Simulation summary

amorphous In-Ga-Zn oxide (In:Ga:Zn = 10:1:1), In atom (bonded to 6 O; 3.80 Å from the defect) at interstitial H (charge -1; as a hydroxyl; nearest metals In at 2.4 Å, In at 2.5 Å, In at 2.6 Å, In at 2.9 Å and In at 3.1 Å) by r2SCAN (remark: not checked against measurements; a learned potential made the glass; it may ionize in a larger cell; metals trap two of the electrons, and in HSE06 such forms are almost never as stable as charge +1; without the cell's charged background, about 0.2 eV higher per unit of positive charge; with the core hole its sign may differ) -> initial-state indium 1s core-electron binding energy minus its mean value in the film without defects 0.00 eV, In 1s BE shift (initial state only, same atom, defective minus pristine) -0.03 eV
InGaZnO₄ in the amorphous phase, In atom (bonded to 5 O; 2.65 Å from the defect) at interstitial H (charge +1; as a hydroxyl; nearest metals Ga at 2.5 Å, Ga at 2.6 Å, In at 2.6 Å, Ga at 2.9 Å and Zn at 3.1 Å) by r2SCAN (remark: not checked against measurements; a learned potential made the glass; without the cell's charged background, about 0.2 eV higher per unit of positive charge; with the core hole its sign may differ) -> initial-state indium 1s core-electron binding energy minus its mean value in the film without defects 0.21 eV, In 1s BE shift (initial state only, same atom, defective minus pristine) 0.55 eV